At the r2SCAN+D3(BJ) level, W2HfVS8 (No. 28) ((2,2) superlattice) (remark: doubtful: the average over energy may be far from the value at the Fermi level itself, and can even change the other way) shows an average DOS within approximately ±0.4 eV of the Fermi level of 0.460 states/eV per atom.